Calculated properties

bare Cu(111) surface relative to amorphous SiO₂ with 4.1 OH nm⁻², initial uptake of tetrakis(ethylmethylamido)hafnium after the inhibitor 3-hexyne (100 Pa; a layer with a one-molecule gap in each cell wherever it stays), p_precursor = 10 Pa by transition-state theory on rev-vdW-DF2//r2SCAN+rVV10 (no better than guessing on published processes) (remark: this method missed its lab check on sticking probabilities; first steps on ideal surfaces, not a film's selectivity; one patch of a glass that a learned potential made; the slab has a lower form; this approach missed its lab check on selectivity; uptake on Cu(111) is rough; uptake on SiO2 may be too high) -> log10 of the uptake rate on Cu(111) over that on SiO2 (150 °C) 0.0, log10 of the uptake rate on Cu(111) over that on SiO2 (250 °C) -11.1, log10 of the uptake rate on Cu(111) over that on SiO2 (350 °C) -1.5